Simulation summary

LAK on r²SCAN geometries gives an O atom (bonded to 1 In and 3 Zn; 3.67 Å from the defect) at an O vacancy holding one H (charge +1; as H on metal; the missing O was bonded to 2 Ga and 1 Zn; nearest metals Zn at 2.0 Å, Ga at 2.5 Å, Ga at 3.3 Å, In at 3.6 Å and In at 3.7 Å) in amorphous InGaZnO4 with a low mass density of 4.75 g cm⁻³ (remark: such values missed their lab check; a learned potential made the glass; includes a lasting rearrangement of the glass) a ¹⁷O QCC (C_Q) of -2.91 MHz.
LAK on r²SCAN geometries predicts that an O atom (bonded to 1 In and 3 Zn at 1.93 to 2.13 Å) in amorphous multicomponent oxide with In, Ga and Zn cations in a mole ratio of 1:1:4 (no defects, quench #2) (remark: such values missed their lab check; a learned potential made the glass) has a ¹⁷O QCC (C_Q) of 2.46 MHz.
DFT-r2SCAN predicts that an O atom (bonded to 3 In at 2.02 to 2.16 Å) in amorphous multicomponent oxide with In, Ga and Zn cations in a mole ratio of 2:1:1 (no defects, quench #7) (remark: such values missed their lab check; a learned potential made the glass; the sign means little, as η is near 1) has a ¹⁷O QCC (C_Q) of -4.35 MHz and an electric-field-gradient (EFG) asymmetry η of 0.98.
LAK on r²SCAN geometries gives an O atom (bonded to 2 Ga and 2 Zn; to 2 Ga and 1 Zn without the defect; 2.86 Å from the defect) at an O vacancy (charge 0; the missing O was bonded to 1 In, 1 Ga and 2 Zn; nearest metals Ga at 1.4 Å, Zn at 1.4 Å, In at 2.5 Å, Zn at 2.7 Å and Zn at 3.4 Å) in amorphous multicomponent oxide with In, Ga and Zn cations in a mole ratio of 1:3:2 (remark: such values missed their lab check; a learned potential made the glass) a ¹⁷O QCC (C_Q) of 3.99 MHz.
DFT-r2SCAN predicts that an O atom (bonded to 3 In; 3.96 Å from the defect) at interstitial H (charge -1; as a hydroxyl; nearest metals In at 2.6 Å, In at 2.7 Å, In at 3.0 Å, In at 3.1 Å and In at 3.2 Å) in glassy In2O3 (remark: such values missed their lab check; a learned potential made the glass; it may ionize in a larger cell; metals trap two of the electrons, and in HSE06 such forms are almost never as stable as charge +1; includes a lasting rearrangement of the glass) has a ¹⁷O QCC (C_Q) of 5.48 MHz and an electric-field-gradient (EFG) asymmetry η of 0.30.
HSE06 on r²SCAN geometries predicts that an O atom (bonded to 2 Ga and 1 Zn; 3.52 Å from the defect) at an O vacancy (charge 0; the missing O was bonded to 3 Ga; nearest metals Ga at 1.4 Å, Ga at 1.6 Å, Ga at 2.3 Å, Zn at 3.2 Å and Ga at 3.3 Å) in a-GaZnO (Ga:Zn = 2:1) (remark: such values missed their lab check; a learned potential made the glass) has a ¹⁷O QCC (C_Q) of 6.27 MHz.
HSE06 on r²SCAN geometries predicts that an O atom (bonded to 1 In and 3 Ga at 1.86 to 2.61 Å) in amorphous In-Ga-Zn oxide (In:Ga:Zn = 2:2:1) (defect-free, quenched sample 6) (remark: such values missed their lab check; a learned potential made the glass) has a ¹⁷O QCC (C_Q) of 4.73 MHz.
DFT-r2SCAN gives an O atom (neighbours Ga at 1.83 Å (which has 4 O), Zn at 1.95 Å (4 O), Zn at 1.98 Å (4 O); 2.85 Å from the defect) at an O vacancy holding one H (charge -1; as H on metal; the missing O was bonded to 1 In, 2 Ga and 1 Zn; nearest metals Zn at 1.5 Å, Ga at 1.8 Å, Ga at 2.1 Å, Zn at 2.6 Å and In at 3.6 Å) in amorphous multicomponent oxide with In, Ga and Zn cations in a mole ratio of 2:3:1 (remark: such values missed their lab check; a learned potential made the glass; metals trap two of the electrons, and in HSE06 such forms are almost never as stable as charge +1) a ¹⁷O QCC (C_Q) of 5.27 MHz and an electric-field-gradient (EFG) asymmetry η of 0.21.